Calculated properties

Formula & Space group & Case & Functional & Result & measured \\
\hline
chalcopyrite CuGaS2 & I-42d & - & r2SCAN meta-GGA & ρ_calc 4.41 g/cc; cohesive energy 3.87 eV per atom & density = 4.35 g/cm³ (gallite, calculated from X-ray cell) \\
Ti7Sr8GeO24 & R-3 & - & r2SCAN meta-GGA & ρ_calc 5.25 g/cc; formation energy with respect to competing phases 3 meV atom⁻¹; cohesive energy 6.31 eV per atom & - \\
SrZnO2 & Pnma & - & r2SCAN meta-GGA & ρ_calc 5.59 g/cc; formation energy with respect to competing phases -16 meV atom⁻¹; cohesive energy 4.56 eV per atom & - \\
Rh3PrGe7 & P-42_1m & - & r2SCAN meta-GGA & ρ_calc 8.18 g/cc; formation energy with respect to competing phases 99 meV atom⁻¹; total DOS at the Fermi energy 0.34 per eV per atom & - \\
Th & Fm-3m & - & DFT (PBE) & ρ_calc 12.02 g/cc; cohesive energy 6.29 eV per atom; total DOS at the Fermi energy 1.33 per eV per atom & density = 11.66 g/cm³ (α), cohesive energy = 598 kJ/mol, or 6.2 eV per atom (0 K) \\
antifluorite PdK2Cl6 & - & - & r2SCAN+rVV10 & ρ_calc 2.96 g/cc; formation energy with respect to competing phases -117 meV atom⁻¹; cohesive energy 3.04 eV per atom & - \\
ferroelectric NbLiO3 & - & - & r2SCAN+rVV10 & ρ_calc 4.70 g/cc; formation energy with respect to competing phases -26 meV atom⁻¹; cohesive energy 6.22 eV per atom & density = 4.64 g/cm³ (298 K) \\
Re2Pd2Ag & P-3m1 & - & r2SCAN meta-GGA & ρ_calc 15.18 g/cc; cohesive energy 5.25 eV per atom; total DOS at the Fermi energy 0.755 per eV per atom & - \\
Lu2PbSe4 & Pnma & - & r2SCAN+rVV10 & ρ_calc 7.88 g/cc; formation energy with respect to competing phases 4 meV atom⁻¹; cohesive energy 4.98 eV per atom & density = 7.8206 g/cm³ (orthorhombic, calculated from X-ray cell) \\
Ac2BrF5 & P-3 & - & r2SCAN meta-GGA & ρ_calc 6.93 g/cc; formation energy with respect to competing phases -5 meV atom⁻¹; cohesive energy 5.82 eV per atom & - \\
NdNi2As2 & Pnma & no spin & r2SCAN meta-GGA & ρ_calc 7.87 g/cc; total DOS at the Fermi energy 0.427 per eV per atom & - \\
β-MoB & Cmcm & - & r2SCAN+rVV10 & ρ_calc 8.65 g/cc; formation energy with respect to competing phases 12 meV atom⁻¹; cohesive energy 6.68 eV per atom; total DOS at the Fermi energy 0.42 per eV per atom & density = 8.4 g/cm³ (β) \\
Cu3BiS3 & P2_12_12_1 & - & r2SCAN+rVV10 & ρ_calc 6.33 g/cc; formation energy with respect to competing phases 16 meV atom⁻¹; cohesive energy 3.74 eV per atom & density = 6.19 g/cm³ (wittichenite) \\
MgBi2GeO6 & R3 & - & r2SCAN meta-GGA & ρ_calc 8.40 g/cc; formation energy with respect to competing phases 49 meV atom⁻¹; cohesive energy 4.51 eV per atom & - \\
Sn2RuAc & Cmcm & - & r2SCAN meta-GGA & ρ_calc 8.80 g/cc; formation energy with respect to competing phases 25 meV atom⁻¹; cohesive energy 4.60 eV per atom; total DOS at the Fermi energy 0.38 per eV per atom & - \\
PbGeTeO6 & P312 & - & r2SCAN+rVV10 & ρ_calc 6.85 g/cc; formation energy with respect to competing phases -16 meV atom⁻¹; cohesive energy 4.47 eV per atom & - \\
Ga2Ni & P4/mmm & - & r2SCAN meta-GGA & ρ_calc 7.36 g/cc; cohesive energy 3.72 eV per atom; total DOS at the Fermi energy 0.462 per eV per atom & - \\
Zn3Tl2Se4 & Amm2 & - & r2SCAN+rVV10 & ρ_calc 6.68 g/cc; cohesive energy 2.93 eV per atom & - \\
TaTe2I2 & P-1 & - & r2SCAN+rVV10 & ρ_calc 6.88 g/cc; formation energy with respect to competing phases 58 meV atom⁻¹; cohesive energy 3.62 eV per atom & - \\
SrPt2Sb2 & P4/nmm & - & r2SCAN meta-GGA & ρ_calc 10.23 g/cc; formation energy with respect to competing phases 2 meV atom⁻¹; cohesive energy 4.50 eV per atom; total DOS at the Fermi energy 0.51 per eV per atom & - \\
cubic perovskite SnCsCl3 & - & - & r2SCAN+rVV10 & ρ_calc 3.53 g/cc; formation energy with respect to competing phases 27 meV atom⁻¹; cohesive energy 3.33 eV per atom & SnCsCl3 (monoclinic, P21/c): density = 3.45 g/cm³ (single crystal, directly measured density) \\
TaAgO3 & R-3c & - & r2SCAN+rVV10 & ρ_calc 9.32 g/cc; formation energy with respect to competing phases -7 meV atom⁻¹; cohesive energy 6.28 eV per atom & TaAgO3 (perovskite type): density = 9.244 g/cm³ (X-ray cell volume) \\
HfTeS & Pnma & - & r2SCAN meta-GGA & ρ_calc 6.54 g/cc; cohesive energy 5.26 eV per atom & - \\
Cs2Sn2O3 & I-4m2 & - & r2SCAN+rVV10 & ρ_calc 5.09 g/cc; formation energy with respect to competing phases 103 meV atom⁻¹; cohesive energy 3.96 eV per atom & Cs2Sn2O3 (orthorhombic, Pnma): density = 4.84 g/cm³ \\
Sn2K2S5 & C2/c & - & r2SCAN+rVV10 & ρ_calc 3.36 g/cc; formation energy with respect to competing phases -24 meV atom⁻¹; cohesive energy 3.62 eV per atom & density = 3.35 g/cm³ (monoclinic, calculated from the measured cell, X-ray) \\
Ca2IrIn & Fm-3m & - & DFT (PBE) & ρ_calc 6.86 g/cc; formation energy with respect to competing phases 208 meV atom⁻¹; cohesive energy 3.60 eV per atom; total DOS at the Fermi energy 0.62 per eV per atom & - \\
CdHgO2 & C2/m & - & r2SCAN+rVV10 & ρ_calc 9.52 g/cc; formation energy with respect to competing phases -13 meV atom⁻¹; cohesive energy 2.84 eV per atom & - \\
ZnBa2N2 & I4/mmm & - & r2SCAN+rVV10 & ρ_calc 5.52 g/cc; formation energy with respect to competing phases -70 meV atom⁻¹; cohesive energy 3.81 eV per atom & - \\
ThPbF8 & P-1 & - & r2SCAN meta-GGA & ρ_calc 6.90 g/cc; formation energy with respect to competing phases 24 meV atom⁻¹; cohesive energy 4.82 eV per atom & - \\
Sn5Ir6SiB & P-62m & - & r2SCAN meta-GGA & ρ_calc 13.15 g/cc; cohesive energy 5.64 eV per atom; total DOS at the Fermi energy 0.269 per eV per atom & - \\
HfPbF6 & Cmme & - & r2SCAN meta-GGA & ρ_calc 7.42 g/cc; formation energy with respect to competing phases -14 meV atom⁻¹; cohesive energy 5.35 eV per atom & - \\
SnKCl3 & Pnma & - & r2SCAN+rVV10 & ρ_calc 3.19 g/cc; formation energy with respect to competing phases 1 meV atom⁻¹; cohesive energy 3.33 eV per atom & - \\